DFT results

r²SCAN+U+rVV10 gives Cu7RuV8O32 (P1, no. 1) a heat of formation of -1.57 eV/atom.

r2SCAN gives CsHgTe (Immm, no. 71) a heat of formation of -0.78 eV/atom.